Computed values

| Formula | Functional | Remark | Thermochemical onset at 0 K [eV] |
|---|---|---|---|
| electron-induced ion-pair dissociation of gaseous SnH₂(PH₃) into PH₃⁺ and SnH₂⁻ | r2SCAN-D4//ωB97X-D3(BJ) | not checked against measurements | 9.07 |
| gas-phase dissociative ionization e⁻ + AsCl2(NHMe) → AsCl(NHMe) + Cl⁺ + 2 e⁻ | r2SCAN-D4//ωB97X-D3(BJ) | not checked against measurements | 16.36 |